Simulation summary

We ran PBEsol on Zr3SnO8 (space group #215) and found that its elastic shear modulus is 53 GPa and its Young's modulus is 148 GPa.

We ran r²SCAN on Ca6N3IBr2 (space group #164) and found that its elastic shear modulus is 39 GPa and its Young's modulus is 96 GPa.

When LiNi9O10 (space group #2) is calculated with r²SCAN, the elastic shear modulus is 99 GPa and the Young's modulus is 255 GPa.

We ran r²SCAN on lithium ruthenate (space group #12) and found that its elastic shear modulus is 81 GPa and its Young's modulus is 202 GPa.

We ran r²SCAN on Na4CdO3 (space group #9) and found that its elastic shear modulus is 21 GPa and its Young's modulus is 56 GPa.

When ordered Hg0.2Cd0.8 (space group #139) is calculated with r²SCAN, the elastic shear modulus is 11 GPa and the Young's modulus is 32 GPa.

When CaMnSi2O6 (space group C2/c) is calculated with r2SCAN+U, the elastic shear modulus is 57.9 GPa and the Young's modulus is 147 GPa.

When CsGaS3 (space group P21/c) is calculated with r²SCAN, the elastic shear modulus is 6 GPa and the Young's modulus is 15 GPa.

We ran r²SCAN on C4N6 (space group Cmce) and found that its elastic shear modulus is 4 GPa and its Young's modulus is 9 GPa.

We ran r²SCAN on CsCl-type ScCu and found that its elastic shear modulus is 45 GPa and its Young's modulus is 116 GPa.

We ran r²SCAN on barium monouranate (space group #57) and found that its elastic shear modulus is 41 GPa and its Young's modulus is 108 GPa.

We ran r²SCAN on pyrochlore Y2Pt2O7 and found that its elastic shear modulus is 103 GPa and its Young's modulus is 266 GPa.